{"compound": "BaSr2SnO", "space_group": "#123", "method": "PBE0", "remark": "doubtful: it includes the strain energy of another functional's geometry", "energy of mixing from Ba3SnO and Sr3SnO in the Pm-3m structure [meV/atom]": 26.23}